Computed values

Q: What does r²SCAN+rVV10 with HSE06 band edges give for a fcc Cu (100) contact to cubic CaTe (100) (remark: this method failed a lab check: a barrier's change between two metals on one substrate)?
A: The electron barrier is 0.590 eV and the hole barrier is 1.43 eV.

Task: estimate the r²SCAN+rVV10 with HSE06 band edges result for a fcc Au (111) contact to cubic Ba2MgWO6 (111) (remark: this method failed a lab check: a barrier's change between two metals on one substrate).
Answer: electron barrier 2.69 eV and hole barrier 1.60 eV

Q: What does r²SCAN+rVV10 with HSE06 band edges give for a δ-NbN (100) contact to rhombohedral B6P (10-11) (remark: this method failed a lab check: a barrier's change between two metals on one substrate)?
A: The electron barrier is 1.49 eV and the hole barrier is 1.72 eV.

Task: estimate the r²SCAN with HSE06 band edges result for SiGe (110) with a Pd2Si overlayer.
Answer: electron barrier 0.762 eV and hole barrier 0.273 eV

Q: What does r²SCAN+rVV10 with HSE06 band edges give for a cubic LiZn (111) contact to trigonal HfS2 (0001) (remark: this method failed a lab check: a barrier's change between two metals on one substrate)?
A: The electron barrier is 0.223 eV and the hole barrier is 1.62 eV.

Task: estimate the r²SCAN+rVV10 with HSE06 band edges result for a cubic SrPd2 (111) contact to hexagonal WSe2 (0001) (remark: this method failed a lab check: a barrier's change between two metals on one substrate).
Answer: electron barrier 0.342 eV and hole barrier 1.07 eV

Q: What does r²SCAN+rVV10 with HSE06 band edges give for a B2 HoRh (110) contact to cubic RbCl (100) (remark: this method failed a lab check: a barrier's change between two metals on one substrate; 4f levels left out)?
A: The electron barrier is 1.15 eV and the hole barrier is 5.14 eV.

Q: What does r²SCAN+rVV10 with HSE06 band edges give for Fm-3m Pt(110) on I-4 Hg2GeSe4(001), fit 2 (remark: this method failed a lab check: a barrier's change between two metals on one substrate)?
A: The electron barrier is 0.216 eV and the hole barrier is 0.905 eV.